Calculated properties

We ran r2SCAN+rVV10 on an S atom (in SH; bonded to H, and to Ga of the surface) of reacted H2S (split into SH (on Ga) and H (on N)) on clean GaN(10-10) surface (at a coverage of 1.01/nm²) (remark: other products may be lower) and found that its d(S–H) is 1.35 angstrom, its r(S_ads–Ga_surf) is 2.23 angstrom and its height h above the top non-H atom of the adsorbate-free slab is 2.2 angstrom.
We ran ωB97M-V//ωB97X-D3(BJ) on electron-impact dissociative attachment of YHCl2 gas forming YHCl and Cl⁻ (remark: not checked against measurements) and found that its 0 K thermochemical threshold energy is 1.83 eV.
When planar-constrained hexagonal h-AlN with 4.17% of the cations replaced by La (relaxed lattice parameters and positions (zero stress), one Al46La2N48 SQS, no configurational averaging) is calculated with DFT-PBEsol (remark: not checked against measurements), the ΔE relative to wurtzite is 224.4 meV per formula unit.
We ran transition-state theory on HSE06-D3(BJ)//r2SCAN+rVV10 on the reaction O-H* + HfCp(NMe2)3 → O-Hf(C5H5)(NMe2)2* + HNMe2 (HfCp(NMe2)3 = (cyclopentadienyl)tris(dimethylamido)hafnium) on a-SiO2 with a surface OH coverage of 4.1 per nm² (supercell area 1.45 nm², p_gas = 10 Pa) (remark: r2SCAN+rVV10 missed its lab check on sticking probabilities; one patch of a glass that a learned potential made; the slab has a lower form) and found that its log kb (base 10, backward reaction, s⁻¹) at 250 °C is 9.1 and its log10 of the reaction probability per surface collision at 250 °C is 0.0.